First-principles data

HSE06 on r²SCAN geometries gives an In atom (bonded to 5 O; 3.35 Å from the defect) at an O vacancy (charge +2; the missing O was bonded to 1 In, 1 Ga and 1 Zn; nearest metals Zn at 2.2 Å, In at 2.2 Å, Ga at 2.3 Å, Zn at 3.3 Å and In at 3.4 Å) in amorphous oxide with a metal composition of In:Ga:Zn = 4:2:3 (remark: such values missed their lab check, which had only other elements; a learned potential made the glass) a quadrupole coupling C_Q of ¹¹⁵In of 166 MHz.

DFT-r2SCAN predicts that an O atom (bonded to 2 In and 2 Zn; 2.17 Å from the defect) at interstitial H (charge -1; as H on metal; nearest metals In at 1.8 Å, Zn at 1.9 Å, Zn at 2.1 Å, Zn at 2.3 Å and In at 3.2 Å) in amorphous InGaZnO4 quenched at 3 K/ps (remark: such values missed their lab check; a learned potential made the glass; usually not the lowest form at this charge; includes a lasting rearrangement of the glass) has a quadrupole coupling C_Q of ¹⁷O of 3.17 MHz and a field-gradient asymmetry η of 0.22.

r²SCAN ΔSCF predicts that an O-site vacancy neighboring C replacing Al in α-Al2O3 (charge +3, atom: O with 1 C at 1.29 Å and 2 Al at 2.00 to 2.01 Å, 1.3 Å from the defect) (remark: such values missed their lab check) has a core-level O 1s binding-energy shift (relative to the perfect crystal) of 3.53 eV, an initial-state part of the O 1s shift (relative to the perfect crystal) of 3.49 eV and a final-state (screening) part of the O 1s shift (relative to the perfect crystal) of 0.04 eV.

DFT (LDA) predicts that polar orthorhombic (Pca21) HfO2 with Sc on 12.5% of the cation sites and F on 6.25% of the anion sites (stress-free, one quasi-random Hf28Sc4O60F4 cell, uniform polarization reversal with the polar and spacer layers swapping roles) (remark: not checked against measurements) has an energy of the reversed state relative to the start, with the dopants left in place of 60.2 meV per formula unit and a spontaneous polarization (half the charge switched along c) of 53.2 μC/cm².